Calculated properties

tetragonal Zr4Cu4Si3GeAs4 (space group I-42m, No. 121) by r2SCAN meta-GGA → energy relative to the composition-weighted average of ZrCuGeAs and ZrCuSiAs in their P4/nmm forms 1.327 meV atom⁻¹
tetragonal Zr2Cu2SiGeAs2 (space group P-4m2, No. 115) by PET-OMat-S (machine-learned potential) → energy relative to the composition-weighted average of ZrCuGeAs and ZrCuSiAs in their P4/nmm forms 5.092 meV atom⁻¹